First-principles data

When a 2D sheet of WReSSe$_3$ [Pmn2$_1$] (layer number N = 1) is calculated with HSE06+D3(BJ) (remark: doubtful: it includes the strain energy of another functional's geometry), the formation energy from the elements is -0.29 eV atom⁻¹.

We ran HSE06 hybrid DFT on a 2D sheet of Ge$_2$SnF$_8$ and found that its a is 7.224 angstrom, its cell length b is 9.493 angstrom and its thickness t measured between outermost atomic centres is 2.667 angstrom.

When the yttrium lutetium copper carbide YLu$_3$Cu$_4$C$_4$ [I-42m] is calculated with vdW-DF (remark: doubtful: it includes the strain energy of another functional's geometry), the YCuC–LuCuC mixing energy (P42/mmc endmembers as reference) is -0.021 meV atom⁻¹.

When As$_{Al}$ in MoSi2-type Au$_2$Al (substitution level 1/9) is calculated with r2SCAN+rVV10, the near-Fermi-level density of states (DOS, window half-width ≈ 0.4 eV) is 0.245 states/eV per atom.

We ran DFT (PBEsol) on intermetallic SrCa$_7$ [Fm-3m] and found that its near-Fermi-level density of states (DOS, window half-width ≈ 0.4 eV) is 1.223 states/eV per atom.

We ran DFT (PBEsol) on Sn$_2$LaBi$_3$Pb$_2$O$_{12}$ [R3] and found that its computed band gap E$_g$ is 2.19 eV.

When a neutral La vacancy in LaAg2O4 [I41/a] (28-atom cell, from the pure elements) is calculated with r2SCAN meta-GGA, the formation energy is 10.96 eV.

When V$_{Zn}^{×}$ in LaZnPS [R-3m] (32-atom simulation cell) is calculated with DFT (PBEsol) (remark: doubtful), the net spin magnetisation per cell is 0.000 μ_B and the largest local magnetic moment (spin contribution) is 0.000 μ_B.

We ran DFT (PBEsol) on the (010) surface plane of magnesium mercury sulfide MgHg$_2$S$_3$ [Imm2] (6.1 Å thick film) and found that its E$_{surf}$ is 0.29 J/m2.

When intermetallic CuHf$_2$Bi$_3$ [P-4m2] is calculated with r2SCAN meta-GGA, the near-Fermi-level density of states (DOS, window half-width ≈ 0.4 eV) is 0.531 states/eV per atom.

We ran r2SCAN meta-GGA on the barium palladium phosphide BaPd$_8$P$_2$ [C2/m] and found that its formation energy from the elements is -0.59 eV atom⁻¹.

We ran SevenNet-l3i5+D3(BJ) (machine-learned potential) on a neutral As vacancy (site 4 of 4) in As2OS2 [P1] (30-atom cell, from the pure elements) and found that its formation energy is 1.05 eV.

We ran PET-OMat-S (machine-learned potential) on intermetallic MoCu$_5$ [R32] and found that its stiffness matrix element C44 is 27.38 GPa, its highest Gamma-point phonon wavenumber of the calculated cell is 237.2 1/cm, its Poisson's ratio (Hill) is 0.380, its longitudinal wave speed c$_L$ in a polycrystal is 4.835 km/s, its v$_t$ (polycrystal) is 2.126 km/s and its θ$_D$ from the mean sound velocity is 306.4 K.

When the (110) surface plane of half-Heusler MgPdSb [F-43m] (15.5 Å thick film) is calculated with r2SCAN+SOC (remark: doubtful: it includes the strain energy of another functional's geometry), the E$_{surf}$ is 0.95 J/m2.

When K$_{Na}$ in sodium silver phosphide Na$_2$AgP [Cmcm] (substitution level 1/16) is calculated with DFT (PBEsol), the substitutional energy is 0.20 eV.

We ran PBEsol+DMFT on RuAg$_2$O$_2$F$_4$ [C2/m] and found that its largest paramagnetic-state d-shell local moment at long times is 0.008 μ_B and its maximum short-time (τ = 0) d-shell moment is 1.417 μ_B.